Calculated properties

| compound | space group | case | functional | remark | result |
|---|---|---|---|---|---|
| clean wz-ZnO(10-10) surface | - | Cl atom (bonded to Hf, and to Zn of the surface; one of 4 alike) of intact adsorbed HfCl4, 0.75 nm⁻² coverage | r2SCAN ΔSCF on r2SCAN+rVV10 geometries | its lab check passed, but had no case like this | Cl 2p3/2 BE (vs. E$_{vac}$ of the adsorbate-free surface, one-point calibration to experiment) 204.33 eV |
| amorphous In-Zn oxide (In:Zn = 1:2) | - | In atom (bonded to 5 O at 2.10 to 2.24 Å), defect-free, quenched sample 4 | r2SCAN with semicore states | such values missed their lab check, which had only other elements; a learned potential made the glass | ¹¹⁵In NMR quadrupolar coupling parameter C_Q -132 MHz |
| NH/TiN(111) (1 ML, bulk-continuation N sites) | - | C atom (bonded to O, and to N of the surface) of intact adsorbed CO, 1.08 nm⁻² coverage | PBEsol ΔSCF on r2SCAN+rVV10 geometries | not checked against measurements; an idealized termination; a bond of the surface opens | ΔBE(C 1s) vs. C bonded to O in CO(g) (adsorbate-free surface work function Φ added) -6.07 eV |
| Ge | - | Si on a lattice site complexed with Si on a lattice site (SiGe–SiGe), at the measured lattice, charge 0, atom: Ge with 1 Si at 2.41 Å and 3 Ge at 2.45 to 2.46 Å, 2.4 Å from the defect | PBEsol ΔSCF on r2SCAN geometries | such values missed their lab check; one k-point can split like atoms by about 0.3 eV | Ge 2p core-level binding energy shift from the defect-free crystal 0.00 eV |
| monoclinic HfO$_{2}$ | P2$_{1}$/c, #14 | Si dopant on a Hf site complexed with a Ca dopant on a Hf site (SiHf–CaHf), charge -1, spin 1/2, about C1 symmetry, nucleus: O with 1 O at 2.10 Å and 3 Hf at 2.10 to 2.15 Å, 2.1 Å from the atom with the most spin | DD-PBE0 on HSE06 geometries | this charge is never the stable one | isotropic ¹⁷O hyperfine constant A$_{iso}$ -75.3 MHz; anisotropic part b of the ¹⁷O hyperfine interaction (A∥ = a$_{iso}$ + 2b) -77.6 MHz; ¹⁷O nuclear quadrupole coupling e²Qq/h -6.44 MHz; spin density integrated over the atom's Voronoi cell 0.470 electrons |
| amorphous SiO$_{2}$ film on amorphous InGaZnO$_{4}$ | - | O atom (bonded to 1 H at 0.98 Å, 2 Zn at 2.04 to 2.06 Å and 1 In at 2.22 Å; bonded to the added H; 5.1 Å into the amorphous InGaZnO4 from the other interface) at an O vacancy with added 2 H (charge +4; 6.0 Å into the amorphous InGaZnO4 from the interface) in a stack | PBEsol ΔSCF on HSE06 geometries | atoms' shifts narrowly missed their lab check; one small model of the interface; includes a wider rearrangement of the stack; an unsure alignment; the passivant doesn't stay bonded at the defect | O 1s core-level shift relative to the same atom in the defect-free structure 2.17 eV; initial-state component of the O 1s CLS vs. the same atom in the defect-free cell 1.40 eV; final-state contribution to the O 1s core-level shift relative to the same atom without the defect 0.77 eV |
| P at the coincidence interface of Ru(0001) with Ti(0001) | - | substituting on the most compressed Ru site, one solute atom per 1.01 nm², matched at 16:13 surface cells, rotated by 13.9°, Ti strained by 2.2% and 2.2% | r2SCAN | not checked against measurements; an idealized interface, with no sites tried inside the Ti; a lower structure may exist | impurity segregation energy with respect to the substitutional position in bulk Ru (negative = attractive) -0.47 eV |
| the aqueous cleavage of the Si-O bond of Si(OH)3-OB(OH)3⁻ (a cluster model of borosilicate glass) by H3PO4 with H3O⁺ | - | 3 further explicit waters, etchant at 1 mol/L, its parts already together, associative path | ωB97M-V/C-PCM//B3LYP-D4 | this method missed its lab check | Gibbs energy of activation at 25 °C taken as the largest increase from the reactants or any preceding minimum 56.9 kJ mol⁻¹; log10 of the Eyring rate constant per bond (s⁻¹) at 25 °C and 1 M preassociated etchant 2.8 |
| H_i near the Al$_{2}$O$_{3}$/4H-SiC(0001) interface | - | depth 2.4 Å in the amorphous Al$_{2}$O$_{3}$ from interface 2 with the C-face (000-1) 4H-SiC, bonds to 1 O when charged +1, to 2 Al when charged -1 | HISS | one site in one model; shallow levels aren't counted; its depth differs with its charge | stable charge state q at E$_{F}$ = E$_{V}$ (4H-SiC) 1 e; stable charge q for a Fermi energy at the 4H-SiC conduction-band edge -1 e |
| o-Hf$_{0.5}$Zr$_{0.5}$O$_{2}$ (Pca2₁, polar) | - | (011) film with ε$_{xx}$ = ε$_{yy}$ = +2% in the film plane, one Hf$_{16}$Zr$_{16}$O$_{64}$ SQS supercell, all polar units switched together via the tetragonal phase | r2SCAN+rVV10 | the tetragonal structure is distorted | average relative displacement of anions and cations on polarization reversal 0.534 Å; effective charge per anion over the polarisation reversal path -1.93 e |
| aqueous cleavage of the Si-As bond of SiF3-AsH2 (a cluster model of arsenic-doped silicon) by water | - | associative pathway in pure water, 3 extra explicit H2O | LC-ωPBE-D3(BJ)/SMD//B3LYP-D4 | this method missed its lab check; the change with temperature is unreliable | log10 k (Eyring, per bond, k in s⁻¹, 80 °C, pure water) 5.4; log10 k (Eyring, per bond, k in s⁻¹, 160 °C, pure water) 5.3 |
| amorphous 3:1:2 indium-gallium-zinc oxide | - | Zn atom (bonded to 3 O and 1 H; to 4 O without the defect; 1.87 Å from the defect) at an O vacancy with one H 2.8 Å away (charge -1; as H on metal; the missing O was bonded to 2 In, 1 Ga and 1 Zn; the metals nearest to the vacant site are In at 1.5 Å, In at 2.1 Å, Zn at 2.2 Å, Ga at 2.2 Å and Ga at 3.4 Å) | r2SCAN | not checked against measurements; a learned potential made the glass; metals trap two of the electrons, and in HSE06 such forms are almost never as stable as charge +1; without the cell's charged background, about 0.2 eV higher per unit of positive charge; with the core hole its sign may differ | Zn 1s binding energy shift without final-state effects, relative to the Zn average in the defect-free film 1.01 eV; initial-state Zn 1s core-level binding energy shift relative to the same atom in the defect-free structure 0.59 eV |